Al$_{5}$CuNi (space group R3m), indium replacing aluminum (In$_{Al}$) (site 3 of 5), 1-in-20 replacement / r2SCAN+SOC (remark: doubtful: it includes the strain energy of another functional's geometry) / substitution energy: 1.00 eV